DFT results

RPBE//rev-vdW-DF2 predicts that the reaction Co(acac)2* + H* → Co(acac)* + Hacac* on Si-terminated CoSi2(111) (Hacac: acetylacetone (enol), acac: acetylacetonate) (remark: this method puts whole depositions too far uphill) has a ΔE of reaction with adsorbates at infinite separation of -0.75 eV.

HISS predicts that O interstitial in amorphous In2O3 (at a site where it rests at charge 0 as a peroxide ion, with O bonded to In at 2.15 Å, In at 2.40 Å, and O bonded to In at 2.20 Å, In at 2.23 Å, In at 2.26 Å, Fermi level at the conduction band minimum, against ½O2) (remark: a learned potential made the glass; not checked against measurements, and a related check on crystals missed; one site in one model) has a ΔE_f (charge 0) of 0.80 eV and a ΔE_f (charge -2) of -0.64 eV.

rev-vdW-DF2//r2SCAN+rVV10 predicts that the reaction O-Hf(NEtMe)3* + MeOH → O-Hf(NEtMe)2(OMe)* + HNEtMe (co-reactant's ligand exchange; following O-H* + Hf(NEtMe)4 → O-Hf(NEtMe)3* + HNEtMe; the grafted Hf is bonded to one O and one OH of the surface) on α-cristobalite SiO2(101) with 4.9 single Si-OH groups per nm² (1.63 nm² cell) (remark: r2SCAN+rVV10 missed its lab check on barriers; a barrierless path may exist) has an activation energy with respect to the adsorbed reactant of 0.22 eV, an E_TS relative to separated reactants of -0.60 eV, a reverse barrier from the adsorbed products of 0.37 eV and an overall activation energy, largest rise from any state to a later one, with desorption included of 0.58 eV.

DFT-HSE06 predicts that L12 TaIr3 (space group Pm-3m) (r2SCAN structure) has a ρ₀λ product (constant mean free path approximation) of 15.2 ×10⁻¹⁶ Ω m².

DFT-HSE06 predicts that Ni at the La position in hexagonal lanthanum oxide (in its lowest form at each charge) (remark: the supercell may bias an open shell's anisotropy; not checked against measurements) has a ΔE_f (q = 0) at a hydrostatic volume change ΔV/V_0 = -1.5% of -38 meV, a ΔE_f (q = 0) at a hydrostatic volume change ΔV/V_0 = +1.5% of 17 meV, a change in defect formation energy at -2% biaxial strain in the (001) plane for charge state 0 of -422 meV, a change in defect formation energy at +2% biaxial strain in the (001) plane for charge state 0 of 269 meV, a ΔE_form (-1% strain, uniaxial stress ∥ [100], q = 0, most stable orientation) of -35 meV and a ΔE_form (+1% strain, uniaxial stress ∥ [100], q = 0, most stable orientation) of 24 meV.

transition-state theory on RPBE//r2SCAN+rVV10 gives the etch step *MoO2 + *O → MoO3(g) (the Mo is an adatom, and takes O from the terrace) on Mo(110) with 0.9 O per nm² on its terrace (1.12 nm² cell) (remark: not checked against measurements; its electronic state is in doubt; the products lie above the transition state) a decimal logarithm of the rate constant for surmounting the barrier (s⁻¹) at T = 25 °C of -3.8, a decimal logarithm of the rate constant for surmounting the barrier (s⁻¹) at T = 250 °C of 3.5 and a decimal logarithm of the rate constant for surmounting the barrier (s⁻¹) at T = 600 °C of 7.5.

a mean-field microkinetic model on rev-vdW-DF2 (worse than guessing on published processes) predicts that thermal ALD of CoSi on Co/Si-terminated CoSi(100) using the pulse sequence Co(acac)3/SiHCl3/H2 (doses: 10 Pa for 2 s then 100 Pa for 10 s then 100 Pa for 10 s, with 5 s purges, acac: acetylacetonate) (remark: this model missed its lab check; the model has no sink for the precursor's carbon, so any that stays limits growth; some by-products' volatility is assumed; no growth of CoSi, with solid SiO2 favoured; that may be false, as this functional puts deposition too far uphill; not yet steady) has a net areal density of Co atoms added per cycle at 100 °C of 0.0098 atoms/nm² and a net areal density of Si atoms added per cycle at 100 °C of 0.010 atoms/nm².

rev-vdW-DF2 gives bis(hexafluoroacetylacetonato)palladium adsorbed on bare Cu(111) (coverage 0.67 per nm², intact) a shortest C_ads–Cu_surf bond distance of 2.13 angstrom.

transition-state theory on ωB97M(2)//PBE0-D3(BJ) gives the gas-phase reaction Rh(EtCp)(C2H4)2 + NH3 → Rh(NH2)(C2H4)2 + EtCpH (remark: not checked against measurements; the saddle lies below the separated products; the barrier from the reactants' complex may be much higher) a log10 of the reaction frequency per molecule (s⁻¹) in 100 Pa of co-reactant at 200 °C of -17.8, a log10 of the reaction frequency per molecule (s⁻¹) in 100 Pa of co-reactant at 300 °C of -14.3 and a log10 of the reaction frequency per molecule (s⁻¹) in 100 Pa of co-reactant at 400 °C of -11.9.

transition-state theory with Eckart tunneling on PW6B95-D3(BJ)//ωB97X-D3(BJ) gives the abstraction reaction Al(CH3)2Cl + OH → Al(CH2)(CH3)Cl + H2O in the gas phase (remark: in ωB97M-V at 300 °C it's limited by collisions, so only an upper bound; overstated, as the saddle lies below the reactants; the pair may be trapped as a complex) a decadic logarithm of the reaction rate constant in cm³ per molecule per second at 100 °C in the high-pressure limit of -9.2, a decadic logarithm of the reaction rate constant in cm³ per molecule per second at 200 °C in the high-pressure limit of -9.2, a decadic logarithm of the reaction rate constant in cm³ per molecule per second at 300 °C in the high-pressure limit of -9.1 and a decadic logarithm of the reaction rate constant in cm³ per molecule per second at 400 °C in the high-pressure limit of -9.1.

ωB97M-V//ωB97X-D3(BJ) gives the Br-loss channel forming GeH2Br⁻ in DEA to gaseous GeH2Br2 (remark: not checked against measurements) a reaction threshold energy from thermochemistry at 0 K of 0.91 eV.

harmonic transition-state theory on r2SCAN+rVV10//rev-vdW-DF2 predicts that the reaction SiHF* → SiH* + F* on Si-terminated C49-TiSi2(021) (axes a < c < b) (remark: the same calculation in rev-vdW-DF2 missed its lab check on barriers) has a log10 of the forward rate coefficient in s⁻¹ at 200 °C of 5.2, a log10 of the forward rate coefficient in s⁻¹ at 300 °C of 6.5, a log10 of the forward rate coefficient in s⁻¹ at 400 °C of 7.5 and a log10 k_b (s⁻¹ per site, unit coverages) at 300 °C of 4.0.

DFT-HSE06 predicts that wurtzite AlN with 18.8% Ca on the cation sublattice compensated by V_N on 6.25% of N sites (stress-free, one quasi-random Al39Ca9N45 cell) has a static dielectric constant in the c-plane, strain-clamped of 9.10 and an ε_zz (static, z ∥ c) at constant strain of 13.83.

HISS + one-dimensional multiphonon theory with HSE06 coupling gives the complex formed by a native Si interstitial and Sn on a lattice site in c-silicon (net spin 0 μB at charge +2 and 1 μB at charge +1) (remark: one charge is never the lowest (negative U); the carrier changes its orbital on the way; from an extrapolated curve; such values missed their lab check badly, and real capture can be far faster) a σ_p (direct multiphonon, 300 K, q = +1) of 5.6e-20 cm².

rev-vdW-DF2//r2SCAN+rVV10 gives H2 adsorbed on amorphous Si3N4 with 4.3 NH2 and 4.3 NH per nm², carrying the product of Ru(tmm)(CO)3 → Ru(tmm)(CO)2* + CO (1.16 nm² cell) (remark: not checked against measurements; one patch of a glass that a learned potential made; the slab has a lower form) a non-dissociative adsorption energy (negative if bound) of -0.09 eV.

a collision-limit estimate on PBE0-D3(BJ) gives the gas-phase reaction AsBr → As + Br (remark: not checked against measurements) a log10 of an upper bound on the high-pressure rate constant in s⁻¹ at 200 °C of -14.8, a log10 of an upper bound on the high-pressure rate constant in s⁻¹ at 300 °C of -9.7 and a log10 of an upper bound on the high-pressure rate constant in s⁻¹ at 400 °C of -6.1.